Calculated properties

- ligand-exchange pathway from Ta(CH3)3Cl2 + Zn(C2H5)2 to Ta(C2H5)(CH3)2Cl2 + Zn(C2H5)(CH3) in the gas phase: CCSD(T)//ωB97X-D3(BJ) (remark: not checked against measurements) ΔH_rxn at 298 K -14.1 kJ mol⁻¹
- solution-phase oxidation by ClO⁻ of the Si–Si linkage in Si(SiH3)2F–SiH3 (a cluster mimicking silicon, with water as solvent), 3 additional explicit water molecules, 1 M etchant, stepwise oxidation, alternative to the lowest pathway found: r2SCAN-D4/SMD//B3LYP-D4 (remark: this method missed its lab check; rough, as a constrained structure stands in for a saddle; only the oxidant's O transfer was searched, and its Cl transfer may be much faster) ΔG‡ at 25 °C (maximum rise in G from the reactants or any prior minimum) 41.0 kJ mol⁻¹
- (0001) face of beta-Si3N4 with surface densities of 6.0 nm⁻² F and 6.0 nm⁻² NH, Hf atom (bonded to 4 O, and to F of the surface) of intact adsorbed Hf(OMe)4, θ = 0.67 nm⁻²: HSE06 ΔSCF on r2SCAN+rVV10 geometries (remark: not checked against measurements; at best metastable, as a reacted form is lower; less sure for a transition metal in a compound) core-level Hf 4f7/2 binding-energy shift relative to Hf bonded to 4 O in gaseous Hf(OMe)4 -0.14 eV
- atomic Cu adsorbed on Al-terminated θ-CuAl2(001) precovered with 5.5 Cu per nm², periodic surface cell of 1.46 square nanometres: optB88-vdW//rev-vdW-DF2 (remark: the same calculation in rev-vdW-DF2 missed its lab check on clean surfaces; the surface itself rearranges; an adsorbed state may be short-lived; the layer has a lower arrangement that the search missed) formation energy with solid elemental Cu as reference -0.43 eV, E_ads − E_ads(clean surface), positive if weaker -0.79 eV
- the aqueous cleavage of the Ti-N bond of Ti(OOH)(OH)2-NHTi(OH)3 (a cluster model of titanium nitride in peroxide) by F⁻, 3 further explicit waters, etchant at 1 mol/L, a path on which the metal first binds the new group: r2SCAN-D4/SMD//B3LYP-D4 (remark: this method missed its lab check; includes the metal's uptake of water; the metal may hold too few waters; forms with a further bridge, which can be much lower, were left out) complexation free energy at 25 °C (reactant complex minus separated reactants) 2.3 kJ mol⁻¹, G(TS1) − G(separated reactants) for Ti–F formation at 25 °C 19.8 kJ mol⁻¹, free energy at 25 °C of the intermediate with the bond unbroken and a new non-aqua ligand on the metal centre, relative to the isolated reactants -17.0 kJ mol⁻¹, Gibbs energy of the Ti–N cleavage transition state (TS2) at 25 °C measured from the reactants at infinite separation -12.4 kJ mol⁻¹, relative free energy of the product complex (PC) at 25 °C, with the sum of the isolated reactants set to zero -116.2 kJ mol⁻¹
- HfSiO4 (hafnium silicate) [I41/amd], Si–Si defect pair (Si(Hf)–Si(Hf)), charge +1, spin 1/2, about C1 symmetry, nucleus: Si with 4 O at 1.61 to 1.70 Å, 1.7 Å from the atom with the most spin: PBEsol on HSE06 geometries site spin magnetisation (Voronoi-cell integration) -0.004 electrons
- I adsorbed at the Si termination of IrSi(011) (b < a < c axis convention) in the presence of 2.5 pre-adsorbed CH2CHCH2 per nm², periodic surface cell of 1.57 square nanometres: r2SCAN+rVV10//rev-vdW-DF2 (remark: the same calculation in rev-vdW-DF2 missed its lab check on clean surfaces) adsorption energy (negative values indicate binding) -2.63 eV, E_ads − E_ads(clean surface), positive if weaker 0.05 eV
- a single Cu adatom at a close-packed step of Au(100): r2SCAN+rVV10 nearest-neighbour distance to Au at the foot of the step 2.52 Å, Bader atomic charge at the step foot 0.35 e, magnitude of the Hirshfeld spin moment at the step's foot 0.00 μB
- P21/c Hf0.5Zr0.5O2 with 6.25% of the cations replaced by Mg and 12.5% by Ta, σ = 0, single SQS configuration, Hf13Zr13Ta4Mg2O64: HSE (remark: not checked against measurements) shortest lattice parameter of the pseudocubic cell 5.108 Å, intermediate axis length of the pseudocubic unit cell 5.159 Å, largest pseudocubic lattice parameter 5.292 Å
- reaction Ru(chd)(CO)3* → Ru(cyclo[CH2CHCHCHCHCH])(CO)3* + H* on Al-terminated RuAl(100) precovered with 1.2 chd per nm², 1.61 nm² cell, chd: 1,3-cyclohexadiene: harmonic transition-state theory on r2SCAN+rVV10//rev-vdW-DF2 (remark: the same calculation in rev-vdW-DF2 missed its lab check on clean surfaces' barriers; any barrier to entering the layer is left out; may be too fast, as any rise to the separated fragments isn't counted) base-10 logarithm of the reaction probability per incident gas molecule at 300 °C, if not blocked by the layer -5.6
- TiC (titanium carbide) [Fm-3m], substitutional Ga impurity at the C site (Ga(C)), chemical potentials bounded by the elemental phases or spontaneous vacancy formation, competing compounds not considered: optB86b-vdW on r2SCAN geometries (remark: not checked against measurements) solution energy of Ga under Ti-rich conditions, relative to bulk Ga 2.73 eV, solution energy of Ga under C-rich conditions, relative to bulk Ga 3.59 eV
- a-In-Ga-O (cation ratio In:Ga = 2:1), O atom (of a hydroxyl; neighbours In at 2.23 Å (which has 6 O), In at 2.26 Å (5 O); H at 0.971 Å; 0.97 Å from the defect) at interstitial H (charge +1; as a hydroxyl; nearest metals In at 2.6 Å, In at 2.6 Å, In at 2.8 Å, Ga at 2.8 Å and Ga at 3.0 Å), 1 eV broadening applied, energy calibrant: measured ZnO peak: LAK with a full core hole on r2SCAN geometries (remark: such values missed their lab check; a learned potential made the glass) onset energy of the oxygen K-edge NEXAFS spectrum at the 0.25 Mb level 532.77 eV, spectral centroid Ec of the oxygen K-edge absorption in the range 528 to 548 eV 538.78 eV, O K-edge NEXAFS peak position (1st of 3) 535.2 eV, O K-edge XAS peak position (peak 2 of 3) 538.8 eV, O K-edge absorption peak energy (3rd of 3 peaks) 546.2 eV
- amorphous multicomponent oxide with In, Ga and Zn cations in a mole ratio of 5:1:3, In atom (bonded to 6 O; 2.60 Å from the defect) at an O vacancy holding two H (charge +2; as one H on metal and a hydroxyl; the missing O was bonded to 2 In and 2 Zn; nearest metals In at 1.9 Å, Zn at 2.1 Å, Zn at 2.2 Å, In at 2.6 Å and Zn at 3.7 Å): HSE06 on r2SCAN geometries (remark: such values missed their lab check, which had only other elements; a learned potential made the glass; the sign means little, as η is near 1) ¹¹⁵In NMR quadrupolar coupling parameter C_Q 120 MHz
- breakdown of CC(CF3)O already adsorbed on iridium (100) into CF3CO* and adsorbed C: r2SCAN+rVV10//rev-vdW-DF2 (remark: the same calculation in rev-vdW-DF2 missed its lab check) transition-state energy relative to the adsorbed reactant 0.90 eV
- the reaction AlI3* → AlI2* + I* on Al/Ir-terminated IrAl(110) precovered with 3.9 Al per nm², 1.02 nm² cell: harmonic transition-state theory on RPBE//rev-vdW-DF2 (remark: may be too fast, as any rise to the separated fragments isn't counted) log10 of the reactive sticking coefficient at 300 °C 0.0
- a-In-Zn-O (cation ratio In:Zn = 1:3), O atom (bonded to 4 Zn; 3.06 Å from the defect) at an O vacancy holding one H (charge +1; as H on metal; the missing O was bonded to 1 In and 3 Zn; nearest metals In at 1.8 Å, Zn at 2.1 Å, Zn at 2.2 Å, Zn at 2.2 Å and In at 3.3 Å): HSE06 on r2SCAN geometries (remark: such values missed their lab check; a learned potential made the glass) ¹⁷O NMR quadrupolar coupling parameter C_Q -2.17 MHz
- gaseous AlCl2(iPr-amd), name: dichloro(N,N'-diisopropylacetamidinato)aluminium: G0W0@ωB97X-D3(BJ)//ωB97X-D3(BJ) (remark: not checked against measurements) binding energy of the occupied level numbered 26 from the HOMO, degenerate sets counted once 27.5 eV, binding energy of the occupied level numbered 27 from the HOMO, degenerate sets counted once 30.1 eV
- amorphous multicomponent oxide with In, Ga and Zn cations in a mole ratio of 3:1:1, O atom (of a hydroxyl; neighbours Zn at 2.02 Å (which has 4 O), In at 2.19 Å (6 O), In at 2.35 Å (6 O); H at 0.990 Å; 0.99 Å from the defect) at interstitial H (charge +1; as a hydroxyl; nearest metals Zn at 2.3 Å, In at 2.6 Å, In at 2.6 Å, In at 2.6 Å and In at 3.0 Å): r²SCAN (remark: not checked against measurements; a learned potential made the glass; the structure isn't a minimum in HSE06; includes a lasting rearrangement of the glass; without the cell's charged background, about 0.2 eV higher per unit of positive charge; with the core hole its sign may differ) O 1s XPS binding energy shift (initial-state approximation) referenced to the mean of all O sites in the defect-free film 1.28 eV, initial-state contribution to the O 1s binding energy shift, referenced to the same atom with no defect present 1.22 eV
- SiMe3Cl adsorbed on fluorinated bixbyite In2O3(111), with 10.1 F per nm², coverage 0.56 per nm², reacted: split into SiC3H9 (on F) and Cl (on In), 1 Si-Cl bond opened: HSE06-D3//r2SCAN+rVV10 (remark: not checked against measurements; one of several forms of this termination; other products may be lower) ΔE_ads, reactive, from the gas phase (exothermic < 0) -1.93 eV
- Ni(CH3C(O)CHC(CH2)O) adsorbed on Al-terminated Ni2Al3(10-11): rev-vdW-DF2 total net Bader charge summed over the adsorbate atoms -4.47 e, adsorbate-induced work function change, one adsorbate per 1.21 nm² -0.02 eV, highest-frequency harmonic mode of the adsorbate 3034 cm^-1
- short-circuited Ru(0001)/ZrO2(111)/Ru(0001) capacitor with a polar Pca2_1 film, 6 cation planes thick, hcp Ru strained to fit the film, abrupt single-domain model, polarization counted from cubic fluorite, with 1 O removed for each outermost cation at its top interface: r2SCAN+rVV10 (remark: not checked against measurements; such voltages were far off in lab checks, mostly with the wrong sign) V_built-in (top-electrode minus bottom-electrode electron barrier, zero electric displacement) -0.35 V
- GaN (gallium nitride), F–Ge defect pair (F(N)–Ge(Ga)), total spin moment of 1 μB in the +2 charge state and 0 μB in the +1 charge state: r²SCAN (remark: one charge is never the lowest (negative U); the pair isn't bound at some charges; such barriers missed their lab check, and real ones can be far lower) height of the crossing point above the initial-state minimum in the configuration coordinate diagram, electron capture at q = +2 0.11 eV, Marcus electron-capture barrier, q = +2 0.09 eV, classical hole trapping barrier from configuration-coordinate potential energy curves, defect charge +1 before capture 0.00 eV, non-radiative hole-capture barrier by Marcus theory, starting from charge state +1 0.00 eV
- unpassivated (110) face of rutile-structured TiO2, ordered monolayer of the phosphonic acid C12H11O3P (R-PO(OH)2 → RPO3H* + H*, R = biphenyl-4-yl, H* on a surface anion), grafting density 3.49 molecules/nm², 2 per simulation cell: rev-vdW-DF2 (remark: this kind of calculation missed its lab check; sensitive to the slab's thickness; protons moved, so the layer isn't quite the equation's product) coating thickness t (highest atom of the surface before coating to highest atom of the monolayer, H ignored) 8.8 Å
- monoclinic HfO2 [P21/c], Ca on Hf's site next to Ta on Hf's site, charge 0, spin 1/2, about C1 symmetry: r2SCAN on HSE06 geometries (remark: this charge is never the stable one) N↑ − N↓ summed over all Ca atoms 0.01 electrons, N↑ − N↓ summed over all Hf atoms -0.02 electrons, N↑ − N↓ summed over all O atoms 1.01 electrons, N↑ − N↓ summed over all Ta atoms 0.00 electrons
- amorphous InGaZnO4 with 6.9 OH per nm², band of the Ga-O stretch of O bonded to Ga and Mo (mixed with the symmetric Mo-O stretch of O bonded to Ga and Mo; the lower in wavenumber of 2 such; one mode per cell) at the reacting site after the step O-H* + O-MoO2Cl* → (O)2MoO2* + HCl (earlier: MoO2Cl2 binds at O-H and loses Cl as HCl), 1.2 nm² cell: rev-vdW-DF2 (remark: such values missed their lab check in r2SCAN+rVV10; one small patch, and a learned potential made the glass; the product may have lower forms) ω_harm 469 cm^-1
- a-In-Ga-O (cation ratio In:Ga = 1:2), O atom (bonded to 1 In and 2 Ga; 3.33 Å from the defect) at an O vacancy (charge 0; the missing O was bonded to 2 In and 1 Ga; nearest metals In at 1.8 Å, Ga at 1.8 Å, In at 2.5 Å, Ga at 3.6 Å and Ga at 3.6 Å): r²SCAN (remark: such values missed their lab check; a learned potential made the glass) ¹⁷O NMR quadrupolar coupling parameter C_Q 5.08 MHz, quadrupolar asymmetry parameter ηQ 0.07
- SiClOC(CH3)(CHC(CH3)(O))(a) → SiOC(CH3)(CHC(CH3)(O))(a) + Cl(a) over ScSi(010) (Sc/Si-terminated, axes c < a < b): r2SCAN+rVV10//rev-vdW-DF2 (remark: the same calculation in rev-vdW-DF2 missed its lab check) transition-state energy relative to the adsorbed reactant 0.06 eV
- gaseous GeMe2, name: dimethylgermanium: binary-encounter-Bethe (BEB) theory on G0W0 levels//ωB97X-D3(BJ) (remark: this method missed its lab check; a structure keeps a stray imaginary mode) maximum total electron-impact ionization cross section 10.8 Å²
- Mg on Ga's site near the interface of amorphous HfO2 on amorphous InGa3Zn2O8, 0.5 Å into the amorphous InGa3Zn2O8 from interface 2, at a site bonded to 4 O: TASK (remark: one site in one model; involves a charge at which the stack's own anions bond to each other; the same calculation in HSE06 missed its lab check) (+1/-1) charge transition level above the a-InGa3Zn2O8 VBM 0.37 eV
- ζ-niobium pentoxide, substitutional Zr impurity at the Nb site (Zr(Nb)), Δμi = 0 for all elements, relative to the elemental phases: HSE (remark: a hybrid suits this metal reservoir poorly; not checked against measurements) charge-state +1 formation energy (EF at the VB maximum) -0.82 eV
- Ge dangling bond backed by two O and one Ge near the GeO2/Ge(001) interface (model 2), 1.1 Å into the amorphous GeO2 from interface 1, total charge 0, reaction: Ge• + HCl → Ge-Cl + H: r2SCAN+rVV10 (remark: one path at one site in one model; may include a change elsewhere in the stack; not checked against measurements) total-energy change from separated reactants to separated products 0.93 eV
- N/graphene (single atom, free-standing sheet, C₆-ring vacancy with its 6 edge atoms replaced by O), in its deepest site: RPBE-D3(0) on r2SCAN+rVV10 geometries (remark: bonds of the sheet break open; new bonds form within the sheet) magnetic moment from the integrated net spin density 1 μB